First-principles data

compound & symmetry & theory & result \\
\hline
monoclinic CrYLaN$_{4}$ & P2$_{1}$/m, monoclinic & DFT-r2SCAN & principal EFG component V$_{zz}$ at the La site -12.8 ×10²¹ V/m²; electric field gradient asymmetry η at the lanthanum nucleus 0.18; magnitude of e²qQ/h at the La site 63.6 MHz; highest pure quadrupole resonance frequency of lanthanum 13.6 MHz; principal EFG component V$_{zz}$ at the Y site -10.1 ×10²¹ V/m²; electric field gradient asymmetry η at the yttrium nucleus 0.73 \\
RbBaF6 & Pm-3 & r2SCAN shifted to the HSE06 gap & photon energy hν at the 10 per micron onset of direct absorption 4.87 eV; direct absorption coefficient at 589 nm 0.00 per μm; ideal solar cell efficiency for a 0.5 μm thick absorber with direct absorption only 0.0 % \\